Simulation summary

DFT-HSE06 gives near-interface N_O in an a-SiO₂/a-InGaZnO₄ stack (z = 0.8 Å into a-InGaZnO₄ (z = 0 at interface 1), bonding neighbors: 1 Ga, 1 In, 1 Si) (remark: one site in one model; this method missed its lab check) an isotropic N-14 hyperfine coupling of the atom with the most spin (charge state 0) of 31.8 MHz.